Simulation summary

Compound	Symmetry	Case	Functional	Remark	Result
beta-Ga2O3	C2/m	Ni on Ga's site, in its lowest form at each charge	DD-r2SCAN	the supercell may bias an open shell's anisotropy; not checked against measurements	dE_f/dε for biaxial strain in the (001) plane, tension positive, q = 0 45 meV/%; strain derivative of the defect formation energy under uniaxial tension along [100], charge state 0 35 meV/%
polar orthorhombic HfO2	Pca2_1	C_O–Ti_Hf complex, lowest-energy structure taken separately for each charge	DFT (r2SCAN)	the pair may not be bound; the supercell may bias an open shell's anisotropy; not checked against measurements	slope of defect formation energy vs. (001) biaxial tensile strain, charge state -3, Fermi level at VBM -173 meV/%; dE_f/dε (uniaxial stress ∥ [100], tensile ε > 0, q = -3, EF = E_VBM) -4 meV/%
θ-Al2O3	-	N_O–Va_Al complex, lowest-energy structure taken separately for each charge	DFT (r2SCAN)	the supercell may bias an open shell's anisotropy; not checked against measurements	slope of defect formation energy vs. (001) biaxial tensile strain, charge state +1, Fermi level at VBM 104 meV/%; dE_f/dε (uniaxial stress ∥ [100], tensile ε > 0, q = +1, EF = E_VBM) 43 meV/%
InGaZnO4	P2/m	N_O–Va_Zn complex, ordered-cation model, ground-state structure for each q	DFT (r2SCAN)	the supercell may bias an open shell's anisotropy; not checked against measurements	slope of defect formation energy vs. (001) biaxial tensile strain, charge state -2, Fermi level at VBM -148 meV/%; dE_f/dε (uniaxial stress ∥ [100], tensile ε > 0, q = -2, EF = E_VBM) -36 meV/%